Simulation summary

gas-phase dissociative electron attachment e⁻ + NEt2 → NEt + C2H5⁻, parent molecule: diethylaminyl radical
functional: ωB97M-V//ωB97X-D3(BJ)
remark: not checked against measurements
reaction threshold energy from thermochemistry at 0 K: 3.39 eV

gas-phase dissociative electron attachment e⁻ + Mo(MeCp)(CO) → Mo(MeCp)⁻ + CO
functional: B2GP-PLYP-D3(BJ)//ωB97X-D3(BJ)
remark: not checked against measurements; a ground state's spin is unsure; spin-contaminated
reaction threshold energy from thermochemistry at 0 K: 1.69 eV

gas-phase dissociative ionization e⁻ + AlMe(NiPr2) → AlMe + NiPr2⁺ (rearranged) + 2 e⁻
functional: r2SCAN-D4//ωB97X-D3(BJ)
remark: not checked against measurements
reaction threshold energy from thermochemistry at 0 K: 7.67 eV

gas-phase dissociative ionization e⁻ + W(OMe)4 → W(OMe)3 + OCH3⁺ (rearranged) + 2 e⁻
functional: r2SCAN-D4//ωB97X-D3(BJ)
remark: not checked against measurements
reaction threshold energy from thermochemistry at 0 K: 11.58 eV

gas-phase dissociative ionization e⁻ + RuCpH(CO) → RuCpH⁺ + CO + 2 e⁻
functional: B2GP-PLYP-D3(BJ)//ωB97X-D3(BJ)
remark: not checked against measurements
reaction threshold energy from thermochemistry at 0 K: 9.48 eV

e + FeF2(CO)3 → CO + FeF2(CO)2+ + 2e (dissociative ionization, gas phase)
functional: B2GP-PLYP-D3(BJ)//ωB97X-D3(BJ)
remark: not checked against measurements; a ground state's spin is unsure
reaction threshold energy from thermochemistry at 0 K: 9.41 eV

gas-phase dissociative ionization e⁻ + CoCl2(NHMe2) → CoCl2⁺ + HNMe2 + 2 e⁻
functional: ωB97M-V//ωB97X-D3(BJ)
remark: not checked against measurements
reaction threshold energy from thermochemistry at 0 K: 12.12 eV

CH⁺ formation from an isolated C2H2 molecule (e⁻ + C2H2 → CH + CH⁺ + 2e⁻), parent molecule: acetylene
functional: B2GP-PLYP-D3(BJ)//ωB97X-D3(BJ)
remark: this method's mean absolute error is over its lab check's limit
reaction threshold energy from thermochemistry at 0 K: 20.66 eV